When zinc blende Zn0.67Mg0.33O doped with 4.17% Sr on the cation sites (zero stress, one Zn30Mg16Sr2O48 special quasirandom structure (SQS)) is calculated with HSE06 on r²SCAN+rVV10 geometries (remark: not checked against measurements), the ΔE_VBM with respect to the wurtzite phase (aligned at anion sites) is 0.02 eV and the CBM relative to wurtzite CBM (aligned at the anions) is -0.10 eV.